DFT results

Crystal	Symmetry	Case	Functional	Result
WTi3CN3	P3m1	-	WC	density of states N(E) averaged over approximately EF ± 0.2 eV 0.650 states/eV per atom
HfNb5N6	C2/m, monoclinic	-1.2% strain applied along the [100] axis	MACE-MPA-0 (machine-learned potential)	strain energy per atom 1.064 meV per atom; uniaxial stress (tension positive) -2.535 GPa
Hf2ZrTiO8	I-4	-2.4% biaxial strain in the (100) plane	DFT-PBEsol	hole effective mass (harmonic mean over directions) 1.585 m_0; mean biaxial stress (tension positive) -10.64 GPa
Sr3ZrTi2O9	Cmmm	-2.25% biaxial strain in the (001) plane	PBE+U	theoretical band gap 2.5 eV